DFT results

Calculations on B at the Σ7(321)[-111] symmetric tilt GB in bcc Mo (interstitial site, solute coverage 1.08 atoms/nm²) with DFT-r2SCAN yield a min. B-Mo interatomic distance, d_min of 2.17 angstrom, a q_Bader(B solute) of -1.06 e and an additional expansion perpendicular to the boundary plane vs. the clean boundary of 0.06 angstrom.